Crystal & Symmetry & System & Theory & Volume [Å3/atom] \\
\hline
GaNi₄Sr₂Ge & #25 & periodic 1/1 multilayer & PET-OMat-S (machine-learned potential) & 19 \\
Co₂WNbTa₂Ti₂ & #115 & periodic 1/1 multilayer & DFT (r2SCAN) & 15 \\
AlRbP & #12 & - & DFT (r2SCAN) & 26 \\
Al₄Ru₆WTi & #47 & periodic 1/1 multilayer & PET-MAD-S 1.6 (machine-learned potential) & 14 \\